DFT results

With r2SCAN meta-GGA, we obtain for an O atom (bonded to 1 In, 1 Ga and 2 Zn; 3.82 Å from the defect) at an O vacancy holding two H (charge +2; as one H on metal and a hydroxyl; the missing O was bonded to 1 In, 1 Ga and 1 Zn; nearest metals Ga at 1.6 Å, Zn at 2.0 Å, Zn at 3.0 Å, In at 3.0 Å and In at 3.6 Å) in amorphous InGaZnO4 of low density (5.24 g/cm³) (remark: such values missed their lab check; a learned potential made the glass) a ¹⁷O quadrupole coupling C_Q (eQV_zz/h) of 2.41 MHz and an electric field gradient asymmetry parameter of 0.40.